Within PBE, Pb2GeSiO8 [No. 35] is found to have a formation energy of -1.28 eV per atom. Within r2SCAN, CaSe2 [No. 139] is found to have a formation energy of -1.36 eV per atom. Within r2SCAN, Ag3Sn4 [No. 139] is found to have a formation energy of 0.15 eV per atom. Within PBE+D3(BJ), AsSb3Se3Te3 [No. 8] is found to have a formation energy of -0.09 eV per atom. Au3Ag2In2Sn2 [No. 44] was studied in PBE, where its formation energy equals -0.12 eV per atom. ilmenite-type MnSnO3 was studied in LAK (remark: doubtful: it includes the strain energy of another functional's geometry), where its formation energy equals -2.02 eV per atom. Within PET-OMat-S (machine-learned potential), FeCoPtNi [No. 47] is found to have a formation energy of -0.15 eV per atom. Within WC, HfSiO4 [No. 65] (remark: doubtful: it includes the strain energy of another functional's geometry) is found to have a formation energy of -3.01 eV per atom. As measured, HfSiO4 (hafnon (zircon structure), I41/amd) has a formation enthalpy of -2050.6 kJ/mol (298 K, drop solution calorimetry).